DFT results

O-covered PdSi(010) (MnP structure type), 8.0 O atoms nm⁻², random deposition followed by annealing, mean of 2 samples, 137 Å² surface cell by r2SCAN -> mean Pd-O bond length between added atoms and the substrate 2.35 Å, mean Si-O bond length between added atoms and the substrate 1.65 Å